Formula & System & Functional & Remark & Result \\
\hline
Si(100)-(2×1):Cl with one Cl per dimer atom & reaction Cl* + HfCp(NMe2)3 → NMe2* + Hf(C5H5)Cl(NMe2)2 (HfCp(NMe2)3 = (cyclopentadienyl)tris(dimethylamido)hafnium), 10 Pa gas pressure, 1.18 nm² cell & transition-state theory on optB88-vdW//r2SCAN+rVV10 & r2SCAN+rVV10 missed its lab check on sticking probabilities; a lower path may exist; an electron probably moves on adsorption & E$_{a}$(from adsorbed state, 250 °C) in the Arrhenius rate law 1.23 eV; log10 of the rate constant from the adsorbed state in s⁻¹ at 250 °C -1.0 \\
amorphous HfO$_{2}$ with 6.7 OH per 100 Å² of surface & reaction O-H* + SiCl4 → O-SiCl3* + HCl, 10 Pa gas pressure, 1.19 nm² cell & transition-state theory on r2SCAN+rVV10 & this method missed its lab check on sticking probabilities; a lower path may exist; an adduct forms first, over the path's highest saddle; one patch of a glass that a learned potential made; the saddle may be that of another motion & E$_{a}$(from adsorbed state, 250 °C) in the Arrhenius rate law 0.76 eV; log10 of the forward prefactor in s⁻¹ at 250 °C, with the adsorbed state as the initial state 14.3; log10 of the rate constant from the adsorbed state in s⁻¹ at 250 °C 6.9; log10(k$_{rev}$/s⁻¹) at 250 °C 6.2; lg of the reactive collision probability at the surface at 250 °C -3.2 \\
clean Ir(111) & reaction MoO2Cl2 → MoO2Cl* + Cl* at a full inhibitor layer of (dimethylamino)trimethylsilane (bound by SiMe3(NMe2) → SiC5H14N* + ½ H2; 1.9 per nm²), less one molecule per cell,, 10 Pa gas pressure, 1.59 nm² cell & transition-state theory on rev-vdW-DF2//r2SCAN+rVV10 & not checked against measurements; with estimated vibrations & E$_{a}$(from adsorbed state, 400 °C) in the Arrhenius rate law 0.05 eV; log10 of the rate constant from the adsorbed state in s⁻¹ at 400 °C 12.8; log10(k$_{rev}$/s⁻¹) at 400 °C 11.7; log10 of the forward rate per site in s⁻¹ at 400 °C, ignoring the reverse reaction 4.2 \\
bare Ru(0001) & reaction HfCl4 → HfCl3* + Cl* at a full inhibitor layer of octylphosphonic acid (bound by OctPO3H2 → PC8H18O3* + ½ H2; 5.7 per nm²), 1.57 nm² cell, gas at 10 Pa & transition-state theory on rev-vdW-DF2//r2SCAN+rVV10 & not checked against measurements; from a constrained structure, not a true saddle; includes a rearrangement of the surface; with estimated vibrations & E$_{a}$(from adsorbed state, 250 °C) in the Arrhenius rate law 3.67 eV; log10 of the rate constant from the adsorbed state in s⁻¹ at 250 °C -23.4; lg of the reactive collision probability at the surface at 250 °C -37.8 \\
Mo(cht)(CO)3-dosed a-TiO2, 4.1 OH/nm², i.e. O-H* + Mo(cht)(CO)3 → O-Mo(CO)3(cht·H)* & reaction Mo(CO)3(cht·H)* + H2 → Mo(CO)2(cht·H)(H2)* + CO, supercell area 1.46 nm², p_gas = 10 Pa & transition-state theory on rev-vdW-DF2//r2SCAN+rVV10 & not checked against measurements; a lower path may exist; one patch of a glass that a learned potential made; the ligand could probably leave far faster unaided & E$_{a}$(from adsorbed state, 250 °C) in the Arrhenius rate law 0.95 eV; log10 of the rate constant from the adsorbed state in s⁻¹ at 250 °C 8.1; lg of the reactive collision probability at the surface at 250 °C -10.0 \\
amorphous Al2O3 with 7.2 OH per nm² & reaction O-H* + AsH3 → O-AsH2* + H2 (with that O pulled off the surface in the product's settled form, so that the unit has no bond to the surface), 1.11 nm² cell, gas at 10 Pa & transition-state theory on optB88-vdW//r2SCAN+rVV10 & r2SCAN+rVV10 missed its lab check on sticking probabilities; a lower path may exist; one patch of a glass that a learned potential made; the slab has a lower form & E$_{a}$(from adsorbed state, 250 °C) in the Arrhenius rate law 1.66 eV; log10 of the rate constant from the adsorbed state in s⁻¹ at 250 °C -4.9; lg of the reactive collision probability at the surface at 250 °C -16.9 \\
amorphous SiO$_{2}$ with 4.1 OH per 100 Å² of surface & reaction O-H* + Ru(tmm)(CO)3 → O-Ru(CO)3(tmm·H)* (Ru(tmm)(CO)3 = tricarbonyl(trimethylenemethane)ruthenium) at a full inhibitor layer of 1,3-diisopropylimidazol-2-ylidene (bound by IiPr + H* → C9H17N2*; 0.7 per nm²), 10 Pa gas pressure, 1.45 nm² cell & transition-state theory on rev-vdW-DF2//r2SCAN+rVV10 & not checked against measurements; one patch of a glass that a learned potential made; the slab has a lower form; with estimated vibrations & E$_{a}$(from adsorbed state, 250 °C) in the Arrhenius rate law 1.00 eV; log10 of the rate constant from the adsorbed state in s⁻¹ at 250 °C 3.0; log10(k$_{rev}$/s⁻¹) at 250 °C 3.3; log10 of the forward rate per site in s⁻¹ at 250 °C, ignoring the reverse reaction -5.7 \\
clean TiN (100) facet & reaction [C6H5N]H* + Mn(iPr-amd)2 → [C6H5N]Mn(iPr-amd)* + HiPr-amd (Mn(iPr-amd)2 = bis(N,N'-diisopropylacetamidinato)manganese) at a full inhibitor layer of aniline (bound by aniline → C6H6N* + ½ H2; 4.5 per nm²), 10 Pa gas pressure, 1.78 nm² cell & transition-state theory on optB88-vdW//r2SCAN+rVV10 & not checked against measurements; a structure isn't fully relaxed; from a constrained structure, not a true saddle; with estimated vibrations & E$_{a}$(from adsorbed state, 250 °C) in the Arrhenius rate law 5.28 eV; log10 of the rate constant from the adsorbed state in s⁻¹ at 250 °C -38.8; lg of the reactive collision probability at the surface at 250 °C -51.0 \\